Calculated properties

compound, system, theory, remark, result
cation-deficient wurtzite Ga0.75Sc0.25N with 4.17% of cation sites vacant to compensate O on 12.5% of anion sites, "no applied stress, one SQS realization with cell contents Ga34Sc12N42O6, uniformly poled (one domain)", PBEsol, not checked against measurements, "33 component of the piezoelectric stress tensor e 1.44 C/m²; 31 component of the piezoelectric stress tensor e -0.40 C/m²; 15 component of the piezoelectric stress tensor e -0.23 C/m²; e31,f -1.04 C/m²"
clean AlN(10-10), "C atom (bonded to 3 H and In) of intact adsorbed InMe3, coverage 1.08 × 10¹⁴ cm⁻²", r2SCAN ΔSCF on r2SCAN+rVV10 geometries, "its lab check passed, but had no case like this; partly dissociated, with a bond stretched by over 18%; at best metastable, as a reacted form is lower", "C 1s binding energy (referenced to the vacuum level of the adsorbate-free surface, calibrated to one measured line) 289.16 eV"
amorphous InGaZnO4 of low density (5.53 g/cm³), "Zn atom (bonded to 4 O; 3.97 Å from the defect) at interstitial H (charge -1; as a hydroxyl; nearest metals Ga at 2.3 Å, Zn at 2.4 Å, Zn at 2.7 Å, Ga at 2.8 Å and In at 2.9 Å)", LAK on r2SCAN geometries, "such values missed their lab check; a learned potential made the glass; metals trap two of the electrons, and in HSE06 such forms are almost never as stable as charge +1", C_Q (e²qQ/h) of ⁶⁷Zn 18.4 MHz
unsupported 8-cation-layer Hf0.5Zr0.5O2 (-101) slab cleaved from the monoclinic P21/c phase, "alternating planes of hafnium and zirconium, uptake of 1 H2O per 35 Å² cell on each face", PBEsol on r2SCAN+rVV10 geometries, not checked against measurements, energy with respect to the bulk monoclinic (P21/c) phase and isolated H2O at 0 K 180.8 meV per cation
an isolated pair of neutral Sc and Ti atoms, "lowest electronic state found, head-on collision, by centre-of-mass energy", scalar-relativistic r2SCAN, not checked against measurements, minimum approach distance at an energy of 1000 eV 0.4857 angstrom; minimum approach distance at an energy of 3000 eV 0.3246 angstrom
α-AlF3 (01-12) surface with one additional AlF3 unit on it, "ligand transfer F* + TiCl4 → Cl* + TiFCl3, which hands Cl to the added Al atom (originally bonded to 5 F), 1.92 nm^2 surface supercell", transition-state theory on RPBE//r2SCAN+rVV10, r2SCAN+rVV10 missed its lab check on barriers; a higher saddle may lie on the way; a lower path may exist; the barrier may be largely the molecule's release from another site, log10 of the rate per empty site in s⁻¹ for gas-phase reactant at 1 Torr crossing the barrier at 250 °C -6.3; log10 of the rate per empty site in s⁻¹ for gas-phase reactant at 1 Torr crossing the barrier at 350 °C -5.1
Σ = 19 (116) symmetrical tilt boundary about the [1-10] axis in b.c.c. Nb, -, RPBE, not checked against measurements, W_sep (work of separation) 3.39 J/m²
clean Cu(111), "reaction Hf(NEtMe)4 → C12H31HfN4* + H* (by C-H scission; Hf(NEtMe)4 = tetrakis(ethylmethylamido)hafnium) at a full inhibitor layer of 3-hexyne (bound by hexyne → C6H9* + ½ H2; 2.7 per nm²), simulation cell cross-section 1.48 nm²", rev-vdW-DF2//r2SCAN+rVV10, "not checked against measurements; an unconfirmed saddle; the inhibitors move aside, over an unknown barrier", "saddle-point energy relative to the isolated reactants 0.95 eV; activation barrier relative to the adsorbed state 1.61 eV; ETS(inhibited) − ETS(uninhibited), each at its best site 1.70 eV"